- Pb7SnSe8 [P-1, No. 2], Va_Pb⁰ defect (site 2 of 4), 32-atom simulation cell, with respect to the elemental phases: DFT (r2SCAN) E_form 1.61 eV
- Y3ScIn4, (110) film, about 10 Å thick: DFT-PBEsol density of electronic states g(E) within roughly 0.2 eV on either side of the Fermi level 0.842 states/eV per atom
- InBiS2 [C2/m]: HISS calculated band gap E_g 0.00 eV
- Ti3MoC4 [C2/m, No. 12], (010) facet, 7.6 Å thick film: DFT-PBEsol density of electronic states g(E) within roughly 0.2 eV on either side of the Fermi level 0.367 states/eV per atom